Within PBEsol, La8SiBi5 (I-4, No. 82) is found to have a density of states within about 0.4 eV of the Fermi energy of 0.897 states/eV per atom.
The Al(Sn) defect (next to 4 Ag and 8 Cu) in Ag3Cu3Sn2 (P4mm, No. 99) (site fraction 1/8) was studied in vdW-DF2, where its density of states within about 0.4 eV of the Fermi energy equals 0.279 states/eV per atom.
Within TM, Pt3Se4 (I41/amd) is found to have a density of states within about 0.4 eV of the Fermi energy of 0.341 states/eV per atom.
A neutral vanadium-on-Zr antisite defect in Zr2VCo3 (R-3m, No. 166) (supercell size: 24 atoms) was studied in MS-PBEl, where its density of states within about 0.4 eV of the Fermi energy equals 0.879 states/eV per atom, its spin polarization near the Fermi level equals 3.81 %, its total spin moment per cell equals 2.494 μB and its largest local spin magnetic moment μ_spin equals 1.751 μB.
Within optB86b-vdW, Mg4ZrNb3N8 (R-3m) is found to have a density of states within about 0.4 eV of the Fermi energy of 0.283 states/eV per atom.
The neutral Ru(In) defect (14-fold site) in YRuIn3 (Pm-3m, No. 221) (supercell size: 30 atoms) was studied in r2SCAN, where its density of states within about 0.4 eV of the Fermi energy equals 0.585 states/eV per atom.
Sr2Ag (Pnma, No. 62) was studied in HISS, where its density of states within about 0.4 eV of the Fermi energy equals 0.661 states/eV per atom.
Within OFR2, S substituting for N (site 1 of 2) in Sc4GaN3 (P63/mmc) (4.17% S) is found to have a density of states within about 0.4 eV of the Fermi energy of 0.232 states/eV per atom.